| crystal | symmetry | system | functional | calculated widest band gap in the vicinity of the Fermi level [eV] | calculated electronic gap between occupied and empty levels [eV] |
|---|---|---|---|---|---|
| Mg4Zn3O7 | Cm | - | HSE06@PBE | 4.427 | 4.427 |
| Mg6As2BiSb | C2 | neutral antimony-on-arsenic antisite (site 1 of 2), periodic cell with 30 atoms | HSE06@PBE | 1.181 | 1.181 |